Mo3O (P-31c), at 3 GPa by DFT (PBEsol) -> lattice parameter a 4.954 Å, unit-cell edge length c 9.741 Å, D_calc 9.748 g/cc, ⟨dNN⟩ 2.148 Å, distance from oxygen to the closest atom in its first coordination shell 2.143 Å, longest center-to-vertex distance in the O coordination polyhedron 2.181 Å
In3AlB2P6 (Cm, #8) by PET-MAD-S 1.6 (machine-learned potential) -> lowest optical phonon frequency at Γ (imaginary shown as negative) 90.08 cm-1
zinc-blende SiGe (F-43m), -1% uniaxial strain along [111] by hybrid DFT (HSE06) -> calculated Eg^dir 2.564 eV
Mg5Zn2O7 (R-3m) by SevenNet-l3i5 (machine-learned potential) (remark: without LO-TO splitting) -> top zone-centre optical mode 607 cm-1
Si (P63/mmc, #194) by AM05 (remark: doubtful) -> mean Fermi speed 14.46 10⁵ m/s
WMoSe6 (Pmma, #51), under 0.5 GPa pressure by PBE+D3(BJ) -> longest center-to-vertex distance in the Mo coordination polyhedron 2.478 Å, volume change -1.952 %
Ba2BiTaO6 (P4/mmm) by SevenNet-0 (machine-learned potential) -> average volume per atom 16 Å^3/atom
VWN2 (Pmn21, #31), (001)-plane biaxial strain: +3% by PET-OMat-S (machine-learned potential) -> average volume per atom 12 Å^3/atom